tetragonal MnCo2InN (manganese cobalt indium nitride) (space group #123) / HSE06 / calculated VBM–CBM gap 0.0 eV
Li3YBi2 (space group P-3m1) / HSE06 / calculated VBM–CBM gap 0.0 eV